First-principles data

crystal; symmetry; system; theory; remark; result
Pb2STe; P1; Se substituting for S (site 2 of 3), 1 in 6; HSE; -; "calculated largest spacing between adjacent energy levels near the Fermi level 0.922 eV; calculated E_LUMO − E_HOMO 0.922 eV"
(10-10) PdSi2Y3Zn3 surface; P-62m, no. 189; 5.9 Å thick; r2SCAN+SOC; -; work function Φ 3.09 eV
Al2As3In3P2; Imm2, no. 44; neutral As-on-Al antisite (As(Al)) (next to 4 As), 30 atoms per supercell, pure elements as reference; r2SCAN+D3(BJ); doubtful: it includes the strain energy of another functional's geometry; formation energy E_f 2.56 eV
CsN4RbV2; F-43m, no. 216; -; MACE-MPA-0 (machine-learned potential); doubtful: the cell and its end members may not have kept one structure; excess enthalpy over a mechanical mixture of I-42d RbVN2 and I-42d CsVN2 5.250 meV atom⁻¹
CaPb2; Pnma, no. 62; -; PET-MAD-S 1.6 (machine-learned potential); -; compression modulus 35 GPa
Nb6Zn7; R-3m, no. 166; Ga at the Zn position (Ga(Zn)) (6-fold site), 1 in every 28 substituted; r2SCAN+D3(BJ)+SOC; -; D(E) averaged from about 0.4 eV below to about 0.4 eV above EF 0.579 states/eV per atom
C3N6Y2; C2/m, no. 12; Ge at the C position (Ge(C)) (site 1 of 2), 1 in every 9 substituted; GGA-PBEsol; -; ΔE_sub 2.80 eV
(0001) Nb3W surface; R-3m, no. 166; 4.6 Å thick; r2SCAN+SOC; doubtful: it includes the strain energy of another functional's geometry; specific surface energy 2.82 J/m^2